DFT results

ordered In0.5Al0.5Sb (space group P3m1, no. 156) (-1.5% (0001) biaxial strain) was studied in PBEsol, where its strain along the (0001) plane normal equals 0.905 %.
Al2YLaO6 (space group Fm-3m, no. 225) was studied in PBEsol, where its average electron effective mass equals 0.48 m0.
PbHgSSe (space group P3m1) was studied in PBE, where its E_form equals -0.30 eV per atom.
Within MACE-MPA-0 (machine-learned potential), SiMoN2 (space group R-3m, no. 166) is found to have a G_H of 118.9 GPa, a modulus of elasticity (Hill average) of 315.8 GPa, an elastic stiffness coefficient c11 of 542.4 GPa, an elastic stiffness coefficient c12 of 221.2 GPa, an elastic stiffness coefficient c13 of 163.8 GPa and an elastic stiffness coefficient c33 of 564.0 GPa.
Within PBEsol, CoNiMo2 (space group P3m1, no. 156) (using the Mo2RuCo cell parameters) is found to have a net spin moment of 0.22 μB per atom.
Ge2C3 (space group R-3m, no. 166) (pressurized to 3 GPa) was studied in rVV10, where its average volume per atom equals 11.3 Å³ per atom.
Within r²SCAN, ZnMnC2O6 (space group R-3, no. 148) is found to have an average volume per atom of 9.8 Å³ per atom.
ScHgF4 (space group R-3m, no. 166) was studied in SevenNet-0 (machine-learned potential) (remark: without LO-TO splitting), where its ω_max(Γ) equals 467 1/cm.